DFT results

Compound	Case	Functional	Minimum Hirshfeld charge on a single CH group [e]	Most positive CH group charge (Hirshfeld) [e]	q_min (Hirshfeld, one C atom without attached H) [e]	Highest Hirshfeld atomic charge of any C without C–H bonds [e]	Stockholder (Hirshfeld) charge on the NH group [e]	q_min (Hirshfeld, one N atom without attached H) [e]
gaseous benzotriazole⁺	doublet, cation of: benzotriazole	ωB97X-D3(BJ)	0.10	0.19	0.05	0.11	0.25	-0.04